{"formula": "Fe3P2O10", "sg": "C2/m", "case": "-1% uniaxial strain along [100]", "xc": "BLYP", "net spin moment [Bohr magnetons per atom]": 0.8}
{"formula": "Cu2Cr2PAs", "sg": "P4mm", "xc": "DFT-PBEsol", "net spin moment [Bohr magnetons per atom]": 0.0}
{"formula": "RbNa2Mn2F7", "sg": "I4/mmm", "xc": "PBE+U", "net spin moment [Bohr magnetons per atom]": 0.0}
{"formula": "copper peroxide", "sg": "Fd-3m", "case": "+2% biaxial strain parallel to (001)", "xc": "DFT-PBEsol", "net spin moment [Bohr magnetons per atom]": 0.0}
{"formula": "CoTiLiNaO4", "sg": "Cm", "case": "+3% shear, axes [001] and [010]", "xc": "DFT-PBE", "remark": "doubtful", "net spin moment [Bohr magnetons per atom]": 0.4}
{"formula": "cubic potassium manganese trifluoride", "case": "alternating spin-up and spin-down (110) planes", "xc": "rev-vdW-DF2+U", "net spin moment [Bohr magnetons per atom]": 0.0}
{"formula": "Fe3TeO6", "sg": "R3", "xc": "DFT-r2SCAN", "net spin moment [Bohr magnetons per atom]": 0.4}
{"formula": "Co2PdPt", "sg": "C2/m", "xc": "WC", "net spin moment [Bohr magnetons per atom]": 1.1}
{"formula": "CoRh", "sg": "R-3m", "xc": "TPSS", "net spin moment [Bohr magnetons per atom]": 1.1}
{"formula": "Co3RuGeSi3", "sg": "R3", "case": "+0.75% biaxial strain parallel to (0001)", "xc": "DFT-PBEsol", "net spin moment [Bohr magnetons per atom]": 0.1}
{"formula": "Fe4TaHf", "sg": "P63mc", "case": "+1.5% biaxial strain parallel to (0001)", "xc": "DFT-PBEsol", "net spin moment [Bohr magnetons per atom]": 1.0}
{"formula": "Mo3VS8", "sg": "P-6m2", "case": "-4.5% biaxial strain in the (0001) plane", "xc": "DFT (LDA)", "net spin moment [Bohr magnetons per atom]": 0.0}
{"formula": "CrWO6", "sg": "P4/mmm", "xc": "DFT-PBE", "net spin moment [Bohr magnetons per atom]": 0.0}
{"formula": "ordered W0.5Mo0.5Co3", "sg": "P4/mmm", "xc": "DFT-PBEsol", "net spin moment [Bohr magnetons per atom]": 0.1}
{"formula": "Co4GaAlO7", "sg": "P63/mmc", "xc": "DFT-r2SCAN", "net spin moment [Bohr magnetons per atom]": 0.0}
{"formula": "Fe2Ba2OS2F2", "sg": "I4/mmm", "case": "under uniaxial strain of -3.6% in the [001] direction", "xc": "DFT-PBE", "net spin moment [Bohr magnetons per atom]": 0.9}